DFT results

WVC2 in Pmm2, No. 25, substitutional B on the C site (next to 4 V and 2 W), 12.5% B-doped by DFT-PBEsol → N(E) within ~0.4 eV of EF 0.733 states/eV per atom
PtPdSi in I-4m2 by optB88-vdW → N(E) within ~0.4 eV of EF 0.416 states/eV per atom